Calculated properties

single Cu adatom at an Zn-substituted A-type step of Cu(111), with every second edge atom replaced by Zn by r2SCAN+rVV10 (remark: the added element's arrangement is assumed) → distance to the closest Cu atom at the foot of the step 2.38 angstrom, Bader atomic charge at the step foot -0.01 e, Hirshfeld local magnetic moment magnitude at the bottom of the step 0.00 Bohr magnetons